Compound & Case & Theory & Remark & ¹¹⁵In NMR quadrupolar coupling parameter C_Q [MHz] \\
\hline
amorphous In-Ga oxide (In:Ga = 2:1) & In atom (bonded to 6 O and 1 H; to 6 O without the defect; 2.22 Å from the defect) at interstitial H (charge -1; as H on metal; nearest metals In at 1.8 Å, In at 2.2 Å, Ga at 2.3 Å, In at 2.6 Å and Ga at 3.5 Å) & HSE06 on r2SCAN geometries & such values missed their lab check, which had only other elements; a learned potential made the glass; usually not the lowest form at this charge & -232 \\
amorphous ternary oxide containing indium and zinc in a mole ratio of 5 to 1 & In atom (bonded to 6 O at 2.13 to 2.32 Å) (the higher in coupling of 2 such), quenched structure 1, no defects & r2SCAN with semicore states & such values missed their lab check, which had only other elements; a learned potential made the glass & -159 \\